## Nb4GeC2Sb [P-6m2]
DFT-r2SCAN results
elastic constant C$_{11}$: 265 GPa
elastic constant C$_{12}$: 133 GPa
elastic constant C$_{13}$: 163 GPa
elastic constant C$_{33}$: 274 GPa
elastic constant C$_{44}$: 136 GPa

## Hf5S8 [R-3m]
DFT-r2SCAN results
elastic constant C$_{11}$: 174 GPa
elastic constant C$_{12}$: 41.8 GPa
elastic constant C$_{13}$: 51.1 GPa
elastic constant C$_{33}$: 118 GPa
elastic constant C$_{44}$: 53.4 GPa
elastic constant C$_{14}$: -16.4 GPa

## Ni$_2$Mg$_3$Gd$_2$ [Cmmm]
DFT-r2SCAN results
elastic constant C$_{11}$: 69.7 GPa
elastic constant C$_{12}$: 39.9 GPa
elastic constant C$_{13}$: 59.4 GPa
elastic constant C$_{22}$: 77.4 GPa
elastic constant C$_{23}$: 35.1 GPa
elastic constant C$_{33}$: 67.2 GPa

## AlZnCuCa [R3m]
DFT-r2SCAN results
elastic constant C$_{11}$: 158 GPa
elastic constant C$_{12}$: 42.1 GPa
elastic constant C$_{13}$: 19.9 GPa
elastic constant C$_{33}$: 79.8 GPa
elastic constant C$_{44}$: 20.6 GPa
elastic constant C$_{14}$: 4.2 GPa

## Ag$_4$Sc$_3$La [P4/mmm]
DFT-r2SCAN results
elastic constant C$_{11}$: 116 GPa
elastic constant C$_{12}$: 45.3 GPa
elastic constant C$_{13}$: 64.3 GPa
elastic constant C$_{33}$: 106 GPa
elastic constant C$_{44}$: 24.9 GPa
elastic constant C$_{66}$: 18.6 GPa

## Pd$_2$SbO$_6$ [P4$_2$/mnm]
DFT-r2SCAN results
elastic constant C$_{11}$: 237 GPa
elastic constant C$_{12}$: 188 GPa
elastic constant C$_{13}$: 169 GPa
elastic constant C$_{33}$: 440 GPa
elastic constant C$_{44}$: 85.5 GPa
elastic constant C$_{66}$: 166 GPa

## IrRhSr$_2$O$_6$ [C2/m]
DFT-r2SCAN results
elastic constant C$_{46}$: 7.0 GPa

## InZn$_5$Ti$_6$ [Immm]
DFT-r2SCAN results
elastic constant C$_{11}$: 161 GPa
elastic constant C$_{12}$: 88.2 GPa
elastic constant C$_{13}$: 87.1 GPa
elastic constant C$_{22}$: 159 GPa
elastic constant C$_{23}$: 87.6 GPa
elastic constant C$_{33}$: 161 GPa

## Sr3Pd4Ga2 [C2/m]
DFT-r2SCAN results
elastic constant C$_{44}$: 30.4 GPa
elastic constant C$_{55}$: 17.2 GPa
elastic constant C$_{66}$: 20.6 GPa
elastic constant C$_{15}$: -3.5 GPa
elastic constant C$_{25}$: 5.0 GPa
elastic constant C$_{35}$: 2.5 GPa

## Al$_{11}$CuLa [C2/m]
DFT-r2SCAN results
elastic constant C$_{11}$: 134 GPa
elastic constant C$_{12}$: 53.9 GPa
elastic constant C$_{13}$: 67.2 GPa
elastic constant C$_{22}$: 154 GPa
elastic constant C$_{23}$: 74.2 GPa
elastic constant C$_{33}$: 104 GPa

## Ni$_2$GdAs$_2$ [I4/mmm]
DFT-r2SCAN results
elastic constant C$_{11}$: 210 GPa
elastic constant C$_{12}$: 63.3 GPa
elastic constant C$_{13}$: 96.2 GPa
elastic constant C$_{33}$: 174 GPa
elastic constant C$_{44}$: 60.8 GPa
elastic constant C$_{66}$: 22.2 GPa

## PdHf$_2$P$_2$ [P6$_3$/mmc]
DFT-r2SCAN results
elastic constant C$_{11}$: 265 GPa
elastic constant C$_{12}$: 183 GPa
elastic constant C$_{13}$: 111 GPa
elastic constant C$_{33}$: 209 GPa
elastic constant C$_{44}$: 85.0 GPa

## SrCaAs2 [P-62m]
r²SCAN+rVV10 results
elastic constant C$_{11}$: 87.0 GPa
elastic constant C$_{12}$: 36.3 GPa
elastic constant C$_{13}$: 22.8 GPa
elastic constant C$_{33}$: 89.0 GPa
elastic constant C$_{44}$: 26.5 GPa

## C$_9$H$_{12}$Cu$_2$N$_8$O$_3$ [P$\bar{1}$]
r²SCAN+rVV10 results
elastic constant C$_{45}$: -3.0 GPa
elastic constant C$_{46}$: -0.9 GPa
elastic constant C$_{56}$: -0.3 GPa

## TaZrMg$_2$N$_4$ [P2/m]
DFT-r2SCAN results
elastic constant C$_{44}$: 118 GPa
elastic constant C$_{55}$: 115 GPa
elastic constant C$_{66}$: 184 GPa
elastic constant C$_{15}$: 18.7 GPa
elastic constant C$_{25}$: -14.3 GPa
elastic constant C$_{35}$: -1.7 GPa

## monoclinic ZrLi$_2$F$_6$ [P2$_1$/c]
DFT-r2SCAN results
elastic constant C$_{46}$: 1.0 GPa

## Y2MgIr2 [Immm]
DFT-r2SCAN results
elastic constant C$_{11}$: 149 GPa
elastic constant C$_{12}$: 88.6 GPa
elastic constant C$_{13}$: 76.0 GPa
elastic constant C$_{22}$: 212 GPa
elastic constant C$_{23}$: 56.5 GPa
elastic constant C$_{33}$: 168 GPa

## YFe2GeP [I4mm]
DFT-r2SCAN results
elastic constant C$_{11}$: 192 GPa
elastic constant C$_{12}$: 97.6 GPa
elastic constant C$_{13}$: 81.4 GPa
elastic constant C$_{33}$: 199 GPa
elastic constant C$_{44}$: 61.5 GPa
elastic constant C$_{66}$: 82.0 GPa

## MgTiVP$_3$O$_{12}$ [Cc]
r²SCAN+U results
elastic constant C$_{11}$: 199 GPa
elastic constant C$_{12}$: 85.9 GPa
elastic constant C$_{13}$: 93.0 GPa
elastic constant C$_{22}$: 247 GPa
elastic constant C$_{23}$: 112 GPa
elastic constant C$_{33}$: 230 GPa

## AlCuCOCl$_4$ [P$\bar{1}$]
r²SCAN+rVV10 results
elastic constant C$_{44}$: 6.8 GPa
elastic constant C$_{55}$: 2.1 GPa
elastic constant C$_{66}$: 3.6 GPa
elastic constant C$_{14}$: -1.2 GPa
elastic constant C$_{15}$: 0.5 GPa
elastic constant C$_{16}$: -0.3 GPa

## α-ZnP$_2$O$_6$ [C2/c]
DFT-r2SCAN results
elastic constant C$_{11}$: 143 GPa
elastic constant C$_{12}$: 49.4 GPa
elastic constant C$_{13}$: 53.9 GPa
elastic constant C$_{22}$: 120 GPa
elastic constant C$_{23}$: 58.6 GPa
elastic constant C$_{33}$: 214 GPa

## TlNaFr$_2$F$_6$ [Fm$\bar{3}$m]
DFT-r2SCAN results
elastic constant C$_{11}$: 60.4 GPa
elastic constant C$_{12}$: 26.6 GPa
elastic constant C$_{44}$: 21.1 GPa

## (ClO2)BF4 [Cc]
r²SCAN+rVV10 results
elastic constant C$_{11}$: 35.5 GPa
elastic constant C$_{12}$: 7.4 GPa
elastic constant C$_{13}$: 22.1 GPa
elastic constant C$_{22}$: 28.7 GPa
elastic constant C$_{23}$: 10.5 GPa
elastic constant C$_{33}$: 40.2 GPa

## Ti$_2$Sr$_5$N$_6$ [P$\bar{1}$]
DFT-r2SCAN results
elastic constant C$_{24}$: -7.9 GPa
elastic constant C$_{25}$: 2.4 GPa
elastic constant C$_{26}$: -6.6 GPa
elastic constant C$_{34}$: -0.7 GPa
elastic constant C$_{35}$: 2.9 GPa
elastic constant C$_{36}$: 11.2 GPa

## Na$_3$K$_2$P$_3$O$_{10}$ [C2/c]
DFT-r2SCAN results
elastic constant C$_{44}$: 16.3 GPa
elastic constant C$_{55}$: 19.4 GPa
elastic constant C$_{66}$: 29.7 GPa
elastic constant C$_{15}$: -7.1 GPa
elastic constant C$_{25}$: -2.3 GPa
elastic constant C$_{35}$: 5.5 GPa

## InRb$_3$P$_2$ [P$\bar{1}$]
r²SCAN+rVV10 results
elastic constant C$_{11}$: 28.4 GPa
elastic constant C$_{12}$: 10.5 GPa
elastic constant C$_{13}$: 12.4 GPa
elastic constant C$_{22}$: 29.5 GPa
elastic constant C$_{23}$: 14.4 GPa
elastic constant C$_{33}$: 34.5 GPa

## C$_{16}$H$_{28}$N$_2$O$_5$ [P1]
r²SCAN+rVV10 results
elastic constant C$_{24}$: 0.8 GPa
elastic constant C$_{25}$: -0.8 GPa
elastic constant C$_{26}$: -4.0 GPa
elastic constant C$_{34}$: -0.9 GPa
elastic constant C$_{35}$: -10.5 GPa
elastic constant C$_{36}$: 4.4 GPa

## CrCo$_2$O$_5$ [C2/c]
r²SCAN+U results
elastic constant C$_{44}$: 136 GPa
elastic constant C$_{55}$: 156 GPa
elastic constant C$_{66}$: 146 GPa
elastic constant C$_{15}$: 67.4 GPa
elastic constant C$_{25}$: -7.7 GPa
elastic constant C$_{35}$: -21.3 GPa

## UK$_2$O$_4$ [I4/mmm]
DFT-r2SCAN results
elastic constant C$_{11}$: 171 GPa
elastic constant C$_{12}$: 25.9 GPa
elastic constant C$_{13}$: 33.2 GPa
elastic constant C$_{33}$: 93.7 GPa
elastic constant C$_{44}$: 16.0 GPa
elastic constant C$_{66}$: 32.4 GPa

## SrIn(BF4)F2 [P1]
r²SCAN+rVV10 results
elastic constant C$_{24}$: -0.5 GPa
elastic constant C$_{25}$: -0.8 GPa
elastic constant C$_{26}$: 0.1 GPa
elastic constant C$_{34}$: -1.3 GPa
elastic constant C$_{35}$: -0.1 GPa
elastic constant C$_{36}$: -3.3 GPa

## Ni$_5$CaSi$_2$ [Immm]
DFT-r2SCAN results
elastic constant C$_{44}$: 51.5 GPa
elastic constant C$_{55}$: 110 GPa
elastic constant C$_{66}$: 81.2 GPa

## Ti$_2$Te [C2/m]
DFT-r2SCAN results
elastic constant C$_{11}$: 140 GPa
elastic constant C$_{12}$: 42.1 GPa
elastic constant C$_{13}$: 40.7 GPa
elastic constant C$_{22}$: 108 GPa
elastic constant C$_{23}$: 42.7 GPa
elastic constant C$_{33}$: 134 GPa